First-principles data

PBEsol run on molybdenum disilicide (MoSi₂) (I4/mmm, no. 139), Sb incorporated on the Mo sublattice (SbMo) (remark: not checked against measurements; may not be converged with the cell's size) finished: defect formation energy relative to the lowest-energy Sb site at the Mo-rich limit where a native defect becomes spontaneous = 8.46 eV, defect formation energy relative to the lowest-energy Sb site at the Si-rich limit where a native defect becomes spontaneous = 0.00 eV, defect formation energy relative to the lowest-energy Sb site, with chemical potentials halfway between their extremes = 4.15 eV
RPBE run on copper dialuminide (CuAl₂) (I4/mcm, no. 140), Sb incorporated on the Cu sublattice (SbCu) (remark: not checked against measurements) finished: defect formation energy relative to the lowest-energy Sb site at the Cu-rich limit where a native defect becomes spontaneous = 1.82 eV, defect formation energy relative to the lowest-energy Sb site at the Al-rich limit where a native defect becomes spontaneous = 0.69 eV, defect formation energy relative to the lowest-energy Sb site, with chemical potentials halfway between their extremes = 1.26 eV
r2SCAN run on nickel monosilicide (NiSi) (Pnma, no. 62), Sb incorporated on the Si sublattice (SbSi) (remark: not checked against measurements) finished: defect formation energy relative to the lowest-energy Sb site at the Ni-rich limit where a native defect becomes spontaneous = 0.00 eV, defect formation energy relative to the lowest-energy Sb site at the Si-rich limit where a native defect becomes spontaneous = 0.00 eV, defect formation energy relative to the lowest-energy Sb site, with chemical potentials halfway between their extremes = 0.00 eV
r2SCAN run on ruthenium aluminide (RuAl) (Pm3̄m, no. 221), Sb incorporated on the Ru sublattice (SbRu) (remark: not checked against measurements; may not be converged with the cell's size) finished: defect formation energy relative to the lowest-energy Sb site at the Ru-rich limit where a native defect becomes spontaneous = 2.35 eV, defect formation energy relative to the lowest-energy Sb site at the Al-rich limit where a native defect becomes spontaneous = 0.45 eV, defect formation energy relative to the lowest-energy Sb site, with chemical potentials halfway between their extremes = 1.40 eV
RPBE run on titanium disilicide (TiSi₂) (Fddd, no. 70), Sb incorporated on the Si sublattice (SbSi), cell axes in order of increasing length a, b, c (remark: not checked against measurements) finished: defect formation energy relative to the lowest-energy Sb site at the Ti-rich limit where a native defect becomes spontaneous = 0.00 eV, defect formation energy relative to the lowest-energy Sb site at the Si-rich limit where a native defect becomes spontaneous = 0.30 eV, defect formation energy relative to the lowest-energy Sb site, with chemical potentials halfway between their extremes = 0.00 eV